Calculated properties

amorphous SiO2 surface with an OH density of 4.1 nm⁻², H2 adsorbed on a full inhibitor layer of acetic acid (bound by AcOH + OH* → C2H3O2* + H2O; 3.4 per nm²), 10 Pa gas pressure, 1.45 nm² cell by transition-state theory on optB88-vdW//r²SCAN+rVV10 (remark: r2SCAN+rVV10 missed its lab check on layers' densities and losses; one patch of a glass that a learned potential made; the slab has a lower form) -> log10(equilibrium coverage) of the molecularly adsorbed species at 250 °C, as a fraction of sites and with reactions neglected -7.0
bare W(110), tetrakis(ethylmethylamido)hafnium adsorbed on a full inhibitor layer of ethanol (bound by EtOH → C2H5O* + ½ H2; 6.7 per nm²), less one molecule per cell,, 1.48 nm² cell, gas at 10 Pa by transition-state theory on optB88-vdW//r²SCAN+rVV10 (remark: not checked against measurements; the reference layer relaxed to a lower form; with estimated vibrations) -> log10(equilibrium coverage) of the molecularly adsorbed species at 250 °C, as a fraction of sites and with reactions neglected -7.2
amorphous Si3N4 with 4.3 NH2 and 4.3 NH per nm², Mo(C6H6)2 adsorbed on a full inhibitor layer of acetic acid (bound by AcOH + NH2* → C2H3O2* + NH3; 4.3 per nm²), 1.16 nm² cell, gas at 10 Pa by transition-state theory on HSE06-D3(BJ)//r²SCAN+rVV10 (remark: not checked against measurements; a structure isn't fully relaxed; one patch of a glass that a learned potential made; the slab has a lower form; with estimated vibrations) -> log10(equilibrium coverage) of the molecularly adsorbed species at 250 °C, as a fraction of sites and with reactions neglected -6.1
hydroxylated monoclinic ZrO2 (-111) surface with a bridging OH density of 4.5 nm⁻², HfCl4 adsorbed on a full inhibitor layer of trimethoxy(propyl)silane (bound by Si(nPr)(OMe)3 + H* → SiC5H13O2* + CH4O; 2.3 per nm²), less one molecule per cell,, 10 Pa gas pressure, 1.33 nm² cell by transition-state theory on ωB97M-V//r²SCAN+rVV10 (remark: not checked against measurements; with estimated vibrations) -> log10(equilibrium coverage) of the molecularly adsorbed species at 250 °C, as a fraction of sites and with reactions neglected 0.0
bare Ru(0001) slab, tricarbonyl(2,3-dimethylbutadiene)ruthenium adsorbed on a full inhibitor layer of butylphosphonic acid (bound by BuPO3H2 → PC4H10O3* + ½ H2; 5.7 per nm²), less one molecule per cell,, 10 Pa gas pressure, 1.57 nm² cell by transition-state theory on r²SCAN+rVV10 (remark: not checked against measurements; the reference layer relaxed to a lower form; with estimated vibrations) -> log10(equilibrium coverage) of the molecularly adsorbed species at 250 °C, as a fraction of sites and with reactions neglected -11.1
bare Mo(110) slab, MoO2Cl2 adsorbed on a full inhibitor layer of benzaldehyde (bound by benzaldehyde → C7H5O* + ½ H2; 2.0 per nm²), 10 Pa gas pressure, 1.54 nm² cell by transition-state theory on r²SCAN+rVV10 (remark: not checked against measurements; with estimated vibrations) -> log10(equilibrium coverage) of the molecularly adsorbed species at 400 °C, as a fraction of sites and with reactions neglected 0.0
amorphous Al2O3 surface with an OH density of 7.2 nm⁻², MoF6 adsorbed on a full inhibitor layer of bis(dimethylamino)dimethylsilane (bound by SiMe2(NMe2)2 + H* → SiC4H12N* + C2H7N; 1.8 per nm²), less one molecule per cell,, 10 Pa gas pressure, 1.11 nm² cell by transition-state theory on optB88-vdW//r²SCAN+rVV10 (remark: not checked against measurements; one patch of a glass that a learned potential made; the slab has a lower form; with estimated vibrations) -> log10(equilibrium coverage) of the molecularly adsorbed species at 400 °C, as a fraction of sites and with reactions neglected -6.0
OH-covered wurtzite CoO(0001) (5.7 bridging OH/nm²) as a model for the native oxide on Co, tricarbonyl(trimethylenemethane)ruthenium adsorbed on a full inhibitor layer of acetic acid (bound by AcOH + OH* → C2H3O2* + H2O; 5.7 per nm²), 10 Pa gas pressure, 1.40 nm² cell by transition-state theory on optB88-vdW//r²SCAN+rVV10 (remark: not checked against measurements; this method nearly closes the oxide's gap; with estimated vibrations) -> log10(equilibrium coverage) of the molecularly adsorbed species at 250 °C, as a fraction of sites and with reactions neglected -9.1
amorphous HfO2 surface with an OH density of 6.7 nm⁻², methanethiol adsorbed, 10 Pa gas pressure, 1.19 nm² cell by transition-state theory on rev-vdW-DF2//r²SCAN+rVV10 (remark: not checked against measurements; one patch of a glass that a learned potential made) -> log10(equilibrium coverage) of the molecularly adsorbed species at 250 °C, as a fraction of sites and with reactions neglected -5.7
bare Cu(111) slab, bis(cyclopentadienyl)ruthenium adsorbed on a full inhibitor layer of pyridine (bound by pyridine → C5H4N* + ½ H2; 4.7 per nm²), 10 Pa gas pressure, 1.48 nm² cell by transition-state theory on r²SCAN+rVV10 (remark: not checked against measurements; with estimated vibrations) -> log10(equilibrium coverage) of the molecularly adsorbed species at 250 °C, as a fraction of sites and with reactions neglected -7.4
TiN(111), with a full layer of O in the places of the next N, and H on one O in three, tetrakis(dimethylamido)hafnium adsorbed on a full inhibitor layer of trimethoxy(propyl)silane (bound by Si(nPr)(OMe)3 + H* → SiC5H13O2* + CH4O; 1.8 per nm²), less one molecule per cell,, 1.62 nm² cell, gas at 10 Pa by transition-state theory on rev-vdW-DF2//r²SCAN+rVV10 (remark: not checked against measurements; with estimated vibrations) -> log10(equilibrium coverage) of the molecularly adsorbed species at 250 °C, as a fraction of sites and with reactions neglected -7.4
amorphous TiO2 surface with an OH density of 4.1 nm⁻², MoO2Cl2 adsorbed on a full inhibitor layer of trimethoxy(propyl)silane (bound by Si(nPr)(OMe)3 + H* → SiC5H13O2* + CH4O; 2.0 per nm²), 10 Pa gas pressure, 1.46 nm² cell by transition-state theory on rev-vdW-DF2//r²SCAN+rVV10 (remark: not checked against measurements; one patch of a glass that a learned potential made; with estimated vibrations) -> log10(equilibrium coverage) of the molecularly adsorbed species at 400 °C, as a fraction of sites and with reactions neglected -5.2
Cu2O(100) with bridging OH at an areal density of 5.6/nm², standing in for copper's native oxide, MoO2Br2 adsorbed, 10 Pa gas pressure, 1.43 nm² cell by transition-state theory on HSE06-D3(BJ)//r²SCAN+rVV10 (remark: not checked against measurements; an electron probably moves on adsorption) -> log10(equilibrium coverage) of the molecularly adsorbed species at 250 °C, as a fraction of sites and with reactions neglected -1.3
Si(100)-(2×1) with two H per dimer, one on each dimer atom, Si2H6 adsorbed, 10 Pa gas pressure, 1.18 nm² cell by transition-state theory on ωB97M-V//r²SCAN+rVV10 (remark: not checked against measurements) -> log10(equilibrium coverage) of the molecularly adsorbed species at 250 °C, as a fraction of sites and with reactions neglected -7.4
amorphous WO3 surface bearing 4.1 OH groups per square nanometer, a model of the native oxide on W metal, Mo(CO)6 adsorbed, 10 Pa gas pressure, 1.46 nm² cell by transition-state theory on r²SCAN+rVV10 (remark: not checked against measurements; one patch of a glass that a learned potential made) -> log10(equilibrium coverage) of the molecularly adsorbed species at 250 °C, as a fraction of sites and with reactions neglected -7.7